formula  symmetry  case  functional  remark  average electron effective mass [mₑ]
Cu<sub>2</sub>Tl<sub>2</sub>SiGeSe<sub>8</sub>  C2, No. 5  -  DFT (r2SCAN)  -  0.12
hexagonal lanthanum oxide  P-3m1, No. 164  -2% [11-20] uniaxial strain  WC  doubtful  1.34
trigonal selenium  -  strained +4.5% in shear between [11-20] and [0001]  HSE06+D3  -  0.35
Se<sub>2</sub>S  P1, No. 1  -  DFT-LDA  -  0.45
C12H8AgN5O3  C2, #5  at 1.5 GPa  DFT-LDA  -  2.09
Sr3WO6  Fm-3m  on the lattice of Ba3WO6  DFT (r2SCAN)  -  0.85
ordered Ga<sub>0.5</sub>Al<sub>0.5</sub>P  P3m1, No. 156  -1% isotropic strain within the (0001) plane  DFT-LDA  -  0.27
scandium niobate  Cmmm, No. 65  -  WC  -  0.83
Na<sub>2</sub>HgSiS<sub>3</sub>Se  Cm, No. 8  -  hybrid DFT (HSE06)  -  0.24
CAl<sub>4</sub>F<sub>6</sub>O  R3m, No. 160  -  HSEsol  -  2.00
C<sub>4</sub>H<sub>10</sub>N<sub>4</sub>O<sub>2</sub>  P2<sub>1</sub>/c, No. 14  -  r2SCAN+D3(BJ)  -  2.59
Li3CrO3H3  R3  -  hybrid DFT (HSE06)  doubtful  4.63
ScBiS3  P-1  P-1 order with 75% unlike pairs  DFT (r2SCAN)  -  1.07
CuAlTe2  I-42d  -0.75% uniaxial strain along [001]  hybrid DFT (HSE06)  -  0.14
CaAl<sub>2</sub>Te<sub>4</sub>  I422, No. 97  (110) biaxial strain, ε<sub>∥</sub> = +3%, ε<sub>⊥</sub> = 0  DFT (PBEsol)  -  0.29
Mo<sub>2</sub>SSe<sub>2</sub>Te  P3m1, No. 156  -  rev-vdW-DF2  -  0.68